Calculated properties

When heavily aluminum-doped 3C-SiC (F-43m) with 0.926% silicon-site substitution (4.5×10²⁰ cm⁻³) (periodic array of neutral dopants, at the undoped r2SCAN lattice, no spin-orbit coupling) is calculated with LAK on r²SCAN geometries (remark: not checked against measurements), the Fermi level depth below the valence band maximum (undoped host, rigid-band approximation, same hole concentration) is 0.068 eV and the DOS at the Fermi level in the rigid-band approximation (undoped host, same hole density) is 9.3e+21 per eV per cm³. When 2H-WS2 (P63/mmc) with V on 2% of the W sites (3.7×10²⁰ cm⁻³) (bulk layered crystal, periodic array of neutral dopants, at the undoped r2SCAN+rVV10 lattice, no spin-orbit coupling) is calculated with TASK on r²SCAN+rVV10 geometries (remark: not checked against measurements), the Fermi energy measured down from the top of the valence band in the dopant-free host with as many holes and a uniform neutralizing background is 0.279 eV. When Al-doped Si3Ge (P-4m2, 3.12% of Ge sites substituted, 3.8×10²⁰ cm⁻³) (ordered alloy, periodic array of neutral dopants, at the undoped r2SCAN lattice, no spin-orbit coupling) is calculated with r2SCAN meta-GGA (remark: not checked against measurements), the Fermi level depth below the valence band maximum (undoped host, rigid-band approximation, same hole concentration) is 0.187 eV and the DOS at the Fermi level in the rigid-band approximation (undoped host, same hole density) is 3.4e+21 per eV per cm³. When cadmium-doped P6₃mc GaN with 2.08% substitution on the gallium sublattice (9.2×10²⁰ dopant atoms/cm³) (periodic array of neutral dopants, at the undoped r2SCAN lattice, no spin-orbit coupling) is calculated with TASK on r²SCAN geometries (remark: not checked against measurements), the Fermi level depth below the valence band maximum (undoped host, rigid-band approximation, same hole concentration) is 0.136 eV and the DOS at the Fermi level in the rigid-band approximation (undoped host, same hole density) is 1.1e+22 per eV per cm³. We ran TASK on r²SCAN geometries on the F-43m InAs host with carbon incorporated at 3.12% of the arsenic lattice positions (5.6×10²⁰ cm⁻³) (periodic array of neutral dopants, at the undoped r2SCAN+rVV10 lattice, no spin-orbit coupling) (remark: not checked against measurements) and found that its Fermi energy measured down from the top of the valence band in the dopant-free host with as many holes and a uniform neutralizing background is 0.187 eV. When heavily boron-doped 3C-SiC (F-43m) with 0.926% silicon-site substitution (4.5×10²⁰ cm⁻³) (periodic array of neutral dopants, at the undoped r2SCAN lattice, no spin-orbit coupling) is calculated with LAK on r²SCAN geometries (remark: not checked against measurements), the VBM position above EF is 0.061 eV and the EC − EF is 2.161 eV. When Si3Ge in the P-4m2 structure with 12.5% Ga occupancy of the Ge sublattice (1.5×10²¹ cm⁻³) (ordered alloy, periodic array of neutral dopants, at the undoped r2SCAN lattice, no spin-orbit coupling) is calculated with LAK on r²SCAN geometries (remark: not checked against measurements), the Fermi energy measured down from the top of the valence band in the dopant-free host with as many holes and a uniform neutralizing background is 0.420 eV. We ran r2SCAN meta-GGA on bulk Ge (Fd-3m) containing B_Ge defects at a site fraction of 1.85% (8.1×10²⁰ cm⁻³) (periodic array of neutral dopants, at the undoped r2SCAN lattice, no spin-orbit coupling, conduction band edge taken at L) (remark: not checked against measurements) and found that its Fermi energy measured down from the top of the valence band in the dopant-free host with as many holes and a uniform neutralizing background is 0.363 eV. When the F-43m SiGe host with boron incorporated at 1.56% of the germanium lattice positions (3.7×10²⁰ cm⁻³) (ordered alloy, periodic array of neutral dopants, at the undoped r2SCAN lattice, no spin-orbit coupling) is calculated with r2SCAN meta-GGA (remark: not checked against measurements), the Fermi level depth below the valence band maximum (undoped host, rigid-band approximation, same hole concentration) is 0.190 eV and the DOS at the Fermi level in the rigid-band approximation (undoped host, same hole density) is 3e+21 per eV per cm³. We ran HSE06 on r²SCAN geometries on Zn-doped InAs (F-43m, 6.25% of In sites substituted, 1.1×10²¹ cm⁻³) (periodic array of neutral dopants, at the undoped r2SCAN+rVV10 lattice, no spin-orbit coupling) (remark: not checked against measurements) and found that its Fermi energy measured down from the top of the valence band in the dopant-free host with as many holes and a uniform neutralizing background is 0.299 eV. We ran LAK on r²SCAN geometries on In-doped Si3Ge (P-4m2, 2.08% of Ge sites substituted, 2.5×10²⁰ cm⁻³) (ordered alloy, periodic array of neutral dopants, at the undoped r2SCAN lattice, no spin-orbit coupling) (remark: not checked against measurements) and found that its Fermi energy measured down from the top of the valence band in the dopant-free host with as many holes and a uniform neutralizing background is 0.143 eV. We ran TASK on r²SCAN geometries on the F-43m InAs host with cadmium incorporated at 3.12% of the indium lattice positions (5.6×10²⁰ cm⁻³) (periodic array of neutral dopants, at the undoped r2SCAN+rVV10 lattice, no spin-orbit coupling) (remark: not checked against measurements) and found that its Fermi level depth below the valence band maximum (undoped host, rigid-band approximation, same hole concentration) is 0.188 eV and its DOS at the Fermi level in the rigid-band approximation (undoped host, same hole density) is 4.5e+21 per eV per cm³. When zinc-doped P6₃mc GaN with 1.39% substitution on the gallium sublattice (6.1×10²⁰ dopant atoms/cm³) (periodic array of neutral dopants, at the undoped r2SCAN lattice, no spin-orbit coupling) is calculated with TASK on r²SCAN geometries (remark: not checked against measurements), the Fermi level depth below the valence band maximum (undoped host, rigid-band approximation, same hole concentration) is 0.106 eV and the DOS at the Fermi level in the rigid-band approximation (undoped host, same hole density) is 9.2e+21 per eV per cm³. When the F-43m GaAs host with germanium incorporated at 1.56% of the arsenic lattice positions (3.4×10²⁰ cm⁻³) (periodic array of neutral dopants, at the undoped r2SCAN lattice, no spin-orbit coupling) is calculated with LAK on r²SCAN geometries (remark: not checked against measurements), the VBM position above EF is 0.135 eV and the EC − EF is 1.497 eV. We ran TASK on r²SCAN+rVV10 geometries on 2H-WS2:P (P63/mmc, 6.25% S-site substitution, [P] = 2.3×10²¹ cm⁻³) (bulk layered crystal, periodic array of neutral dopants, at the undoped r2SCAN+rVV10 lattice, no spin-orbit coupling) (remark: not checked against measurements) and found that its Fermi level depth below the valence band maximum (undoped host, rigid-band approximation, same hole concentration) is 0.754 eV and its DOS at the Fermi level in the rigid-band approximation (undoped host, same hole density) is 9.5e+21 per eV per cm³. When 2H-MoTe2:Ta (P63/mmc, 12.5% Mo-site substitution, [Ta] = 1.6×10²¹ cm⁻³) (bulk layered crystal, periodic array of neutral dopants, at the undoped r2SCAN+rVV10 lattice, no spin-orbit coupling) is calculated with TASK on r²SCAN+rVV10 geometries (remark: not checked against measurements; the sampled k-points may miss some valleys), the Fermi energy measured down from the top of the valence band in the dopant-free host with as many holes and a uniform neutralizing background is 0.234 eV. We ran TASK on r²SCAN geometries on bulk Ge (Fd-3m) containing Ga_Ge defects at a site fraction of 0.463% (2.0×10²⁰ cm⁻³) (periodic array of neutral dopants, at the undoped r2SCAN lattice, no spin-orbit coupling, conduction band edge taken at L) (remark: not checked against measurements) and found that its Fermi level depth below the valence band maximum (undoped host, rigid-band approximation, same hole concentration) is 0.170 eV and its DOS at the Fermi level in the rigid-band approximation (undoped host, same hole density) is 1.9e+21 per eV per cm³. We ran TASK on r²SCAN+rVV10 geometries on 2H-MoSe2 (P63/mmc) with As on 1% of the Se sites (3.2×10²⁰ cm⁻³) (bulk layered crystal, periodic array of neutral dopants, at the undoped r2SCAN+rVV10 lattice, no spin-orbit coupling) (remark: not checked against measurements) and found that its Fermi energy measured down from the top of the valence band in the dopant-free host with as many holes and a uniform neutralizing background is 0.190 eV. We ran r2SCAN meta-GGA on F-43m 3C-SiC with B impurities filling 6.25% of the Si sites (N_B = 3.0×10²¹ cm⁻³) (periodic array of neutral dopants, at the undoped r2SCAN lattice, no spin-orbit coupling) (remark: not checked against measurements) and found that its Fermi level depth below the valence band maximum (undoped host, rigid-band approximation, same hole concentration) is 0.263 eV and its DOS at the Fermi level in the rigid-band approximation (undoped host, same hole density) is 1.6e+22 per eV per cm³. We ran TASK on r²SCAN geometries on Ge (Fd-3m) with Tl on 3.12% of the Ge sites (1.4×10²¹ cm⁻³) (periodic array of neutral dopants, at the undoped r2SCAN lattice, no spin-orbit coupling, conduction band edge taken at L) (remark: not checked against measurements) and found that its VBM position above EF is 0.502 eV and its EC − EF is 1.096 eV. When the F-43m SiGe host with boron incorporated at 0.926% of the silicon lattice positions (2.2×10²⁰ cm⁻³) (ordered alloy, periodic array of neutral dopants, at the undoped r2SCAN lattice, no spin-orbit coupling) is calculated with TASK on r²SCAN geometries (remark: not checked against measurements), the Fermi level depth below the valence band maximum (undoped host, rigid-band approximation, same hole concentration) is 0.153 eV and the DOS at the Fermi level in the rigid-band approximation (undoped host, same hole density) is 2.2e+21 per eV per cm³. We ran HSE06 on r²SCAN geometries on In-doped Si3Ge (P-4m2, 6.25% of Ge sites substituted, 7.5×10²⁰ cm⁻³) (ordered alloy, periodic array of neutral dopants, at the undoped r2SCAN lattice, no spin-orbit coupling) (remark: not checked against measurements) and found that its Fermi level depth below the valence band maximum (undoped host, rigid-band approximation, same hole concentration) is 0.277 eV and its DOS at the Fermi level in the rigid-band approximation (undoped host, same hole density) is 4.4e+21 per eV per cm³. When Ga-doped Si3Ge (P-4m2, 3.12% of Ge sites substituted, 3.8×10²⁰ cm⁻³) (ordered alloy, periodic array of neutral dopants, at the undoped r2SCAN lattice, no spin-orbit coupling) is calculated with r2SCAN meta-GGA (remark: not checked against measurements), the Fermi energy measured down from the top of the valence band in the dopant-free host with as many holes and a uniform neutralizing background is 0.187 eV. When 2H-WS2 (P63/mmc) with Nb on 4.17% of the W sites (7.7×10²⁰ cm⁻³) (bulk layered crystal, periodic array of neutral dopants, at the undoped r2SCAN+rVV10 lattice, no spin-orbit coupling) is calculated with TASK on r²SCAN+rVV10 geometries (remark: not checked against measurements), the Fermi level depth below the valence band maximum (undoped host, rigid-band approximation, same hole concentration) is 0.441 eV and the DOS at the Fermi level in the rigid-band approximation (undoped host, same hole density) is 3e+21 per eV per cm³. We ran r2SCAN meta-GGA on the F-43m SiGe host with aluminum incorporated at 1.56% of the germanium lattice positions (3.7×10²⁰ cm⁻³) (ordered alloy, periodic array of neutral dopants, at the undoped r2SCAN lattice, no spin-orbit coupling) (remark: not checked against measurements) and found that its Fermi energy measured down from the top of the valence band in the dopant-free host with as many holes and a uniform neutralizing background is 0.190 eV. When 2H-WS2 (P63/mmc) substitutionally doped with tantalum to 3.7×10²⁰ cm⁻³ (2% of the tungsten sites) (bulk layered crystal, periodic array of neutral dopants, at the undoped r2SCAN+rVV10 lattice, no spin-orbit coupling) is calculated with TASK on r²SCAN+rVV10 geometries (remark: not checked against measurements), the Fermi energy measured down from the top of the valence band in the dopant-free host with as many holes and a uniform neutralizing background is 0.279 eV. We ran HSE06 on r²SCAN geometries on the F-43m SiGe host with thallium incorporated at 3.12% of the germanium lattice positions (7.3×10²⁰ cm⁻³) (ordered alloy, periodic array of neutral dopants, at the undoped r2SCAN lattice, no spin-orbit coupling) (remark: not checked against measurements) and found that its VBM position above EF is 0.272 eV and its EC − EF is 1.204 eV. When C-doped InAs (F-43m, 6.25% of As sites substituted, 1.1×10²¹ cm⁻³) (periodic array of neutral dopants, at the undoped r2SCAN+rVV10 lattice, no spin-orbit coupling) is calculated with HSE06 on r²SCAN geometries (remark: not checked against measurements), the Fermi level depth below the valence band maximum (undoped host, rigid-band approximation, same hole concentration) is 0.295 eV and the DOS at the Fermi level in the rigid-band approximation (undoped host, same hole density) is 6e+21 per eV per cm³. We ran LAK on r²SCAN geometries on Si-doped GaAs (F-43m, 6.25% of As sites substituted, 1.4×10²¹ cm⁻³) (periodic array of neutral dopants, at the undoped r2SCAN lattice, no spin-orbit coupling) (remark: not checked against measurements) and found that its Fermi energy measured down from the top of the valence band in the dopant-free host with as many holes and a uniform neutralizing background is 0.340 eV. When 2H-WSe2 (P63/mmc) with Ta on 2% of the W sites (3.2×10²⁰ cm⁻³) (bulk layered crystal, periodic array of neutral dopants, at the undoped r2SCAN+rVV10 lattice, no spin-orbit coupling) is calculated with TASK on r²SCAN+rVV10 geometries (remark: not checked against measurements), the Fermi level depth below the valence band maximum (undoped host, rigid-band approximation, same hole concentration) is 0.210 eV and the DOS at the Fermi level in the rigid-band approximation (undoped host, same hole density) is 2.4e+21 per eV per cm³. When 2H-MoS2 (P63/mmc) substitutionally doped with arsenic to 7.7×10²⁰ cm⁻³ (2.08% of the sulfur sites) (bulk layered crystal, periodic array of neutral dopants, at the undoped r2SCAN+rVV10 lattice, no spin-orbit coupling) is calculated with r²SCAN on r²SCAN+rVV10 geometries (remark: not checked against measurements), the Fermi energy measured down from the top of the valence band in the dopant-free host with as many holes and a uniform neutralizing background is 0.380 eV. We ran HSE06 on r²SCAN geometries on Be-doped InAs (F-43m, 6.25% of In sites substituted, 1.1×10²¹ cm⁻³) (periodic array of neutral dopants, at the undoped r2SCAN+rVV10 lattice, no spin-orbit coupling) (remark: not checked against measurements) and found that its Fermi level depth below the valence band maximum (undoped host, rigid-band approximation, same hole concentration) is 0.295 eV and its DOS at the Fermi level in the rigid-band approximation (undoped host, same hole density) is 6e+21 per eV per cm³.